At the DFT-r2SCAN level, spinel CdGa2O4 (Fd-3m) shows an atomic volume of 11.4 Å³/atom. At the PBE+D3(BJ) level, a (0 0 1)-oriented surface of B1 ZnO (6.4 Å film) shows an E_vac − E_CBM of 4.27 eV. In the lab, ZnO (P63mc) shows an electron affinity of 4.35 eV (approximate). According to PBE+D3(BJ), a 2D sheet of monoclinic VHfS4 (No. 10) (1 layer) has a cleaving energy of 0.51 J/m2. According to DFT-PBEsol, a neutral zirconium-on-hafnium antisite in orthorhombic TiZrHfN3 (No. 44) (30-atom cell, from the pure elements) has a formation enthalpy of -0.02 eV.